Computed values

Calculations on a Zn atom (bonded to 3 O and 1 H; to 5 O without the defect; 1.63 Å from the defect) at an O vacancy holding one H (charge -1; as H on metal; the missing O was bonded to 1 In, 1 Ga and 1 Zn; nearest metals Zn at 1.6 Å, Ga at 2.1 Å, In at 2.7 Å, In at 3.6 Å and In at 3.7 Å) in low-density non-crystalline InGaZnO4 (mass density 5.24 g/cm³) with r2SCAN (remark: not checked against measurements; a learned potential made the glass; metals trap two of the electrons, and in HSE06 such forms are almost never as stable as charge +1; includes a lasting rearrangement of the glass; without the cell's charged background, about 0.2 eV higher per unit of positive charge; with the core hole its sign may differ) yield a Zn 1s binding energy shift in the initial-state approximation, relative to the Zn mean in the pristine film of 1.21 eV and a Zn 1s BE shift (initial state only, same atom, defective minus pristine) of 0.95 eV. Calculations on a Zn atom (bonded to 4 O; 3.95 Å from the defect) at interstitial H (charge +1; as a hydroxyl; nearest metals Zn at 2.5 Å, In at 2.6 Å, In at 2.7 Å, In at 3.1 Å and Ga at 3.2 Å) in amorphous In-Ga-Zn oxide (In:Ga:Zn = 5:1:6) with r2SCAN (remark: not checked against measurements; a learned potential made the glass; without the cell's charged background, about 0.2 eV higher per unit of positive charge; with the core hole its sign may differ) yield a Zn 1s binding energy shift in the initial-state approximation, relative to the Zn mean in the pristine film of 0.30 eV and a Zn 1s BE shift (initial state only, same atom, defective minus pristine) of 0.22 eV. Calculations on a Zn atom (bonded to 4 O; 3.16 Å from the defect) at interstitial H (charge -1; as H on metal; nearest metals Zn at 1.6 Å, In at 2.1 Å, Zn at 2.5 Å, Ga at 2.5 Å and Zn at 3.2 Å) in amorphous In-Ga-Zn oxide (In:Ga:Zn = 2:1:2) with r2SCAN (remark: not checked against measurements; a learned potential made the glass; usually not the lowest form at this charge; includes a lasting rearrangement of the glass; without the cell's charged background, about 0.2 eV higher per unit of positive charge; with the core hole its sign may differ) yield a Zn 1s binding energy shift in the initial-state approximation, relative to the Zn mean in the pristine film of -0.29 eV and a Zn 1s BE shift (initial state only, same atom, defective minus pristine) of -0.16 eV. With r2SCAN, we obtain for a Zn atom (bonded to 4 O; 3.69 Å from the defect) at interstitial H (charge -1; as a hydroxyl; nearest metals Zn at 2.4 Å, Zn at 2.5 Å, Ga at 2.8 Å, Ga at 2.9 Å and Zn at 2.9 Å) in a-In–Ga–Zn–O with cation ratio In:Ga:Zn = 1:3:6 (remark: not checked against measurements; a learned potential made the glass; it may ionize in a larger cell; metals trap two of the electrons, and in HSE06 such forms are almost never as stable as charge +1; without the cell's charged background, about 0.2 eV higher per unit of positive charge; with the core hole its sign may differ) a Zn 1s binding energy shift in the initial-state approximation, relative to the Zn mean in the pristine film of -0.15 eV and a Zn 1s BE shift (initial state only, same atom, defective minus pristine) of -0.05 eV. Calculations on a Zn atom (bonded to 4 O; 3.39 Å from the defect) at an O vacancy holding one H (charge +1; as H on metal; the missing O was bonded to 1 In, 1 Ga and 2 Zn; nearest metals Ga at 1.9 Å, Zn at 2.0 Å, In at 2.5 Å, Zn at 2.6 Å and Zn at 3.3 Å) in amorphous In-Ga-Zn oxide (In:Ga:Zn = 1:1:4) with r2SCAN (remark: not checked against measurements; a learned potential made the glass; without the cell's charged background, about 0.2 eV higher per unit of positive charge; with the core hole its sign may differ) yield a Zn 1s binding energy shift in the initial-state approximation, relative to the Zn mean in the pristine film of 0.38 eV and a Zn 1s BE shift (initial state only, same atom, defective minus pristine) of 0.07 eV. Calculations on a Zn atom (bonded to 4 O; to 5 O without the defect; 2.24 Å from the defect) at an O vacancy (charge 0; the missing O was bonded to 1 Ga and 3 Zn; nearest metals Ga at 1.4 Å, Zn at 1.7 Å, Zn at 2.0 Å, Zn at 2.2 Å and In at 2.9 Å) in amorphous In-Ga-Zn oxide (In:Ga:Zn = 1:1:2) with r2SCAN (remark: not checked against measurements; a learned potential made the glass; with the core hole its sign may differ) yield a Zn 1s binding energy shift in the initial-state approximation, relative to the Zn mean in the pristine film of 0.47 eV and a Zn 1s BE shift (initial state only, same atom, defective minus pristine) of 0.49 eV. Calculations on a Zn atom (neighbours O at 1.91, 1.95 and 2.00 Å; H at 1.70 Å; nearest metal Ga at 2.85 Å; 1.7 Å from the defect) at an O vacancy holding one H (charge +1; as H on metal; the missing O was bonded to 1 Ga and 3 Zn; nearest metals Zn at 1.7 Å, Zn at 1.9 Å, Zn at 2.1 Å, Ga at 2.7 Å and In at 3.5 Å) in a-In–Ga–Zn–O with cation ratio In:Ga:Zn = 1:2:1 with r2SCAN (remark: not checked against measurements; a learned potential made the glass; without the cell's charged background, about 0.2 eV higher per unit of positive charge; with the core hole its sign may differ) yield a Zn 1s binding energy shift in the initial-state approximation, relative to the Zn mean in the pristine film of 0.63 eV and a Zn 1s BE shift (initial state only, same atom, defective minus pristine) of 0.87 eV. With r2SCAN, we obtain for a Zn atom (bonded to 4 O; 2.80 Å from the defect) at an O vacancy holding two H (charge 0; as two H on metals; the missing O was bonded to 1 Ga and 3 Zn; nearest metals Zn at 1.6 Å, Ga at 1.9 Å, Zn at 1.9 Å, Zn at 3.0 Å and Zn at 3.2 Å) in amorphous gallium zinc oxide with an atomic Ga:Zn ratio of 1:2 (remark: not checked against measurements; a learned potential made the glass; with the core hole its sign may differ) a Zn 1s binding energy shift in the initial-state approximation, relative to the Zn mean in the pristine film of -0.39 eV and a Zn 1s BE shift (initial state only, same atom, defective minus pristine) of -0.14 eV.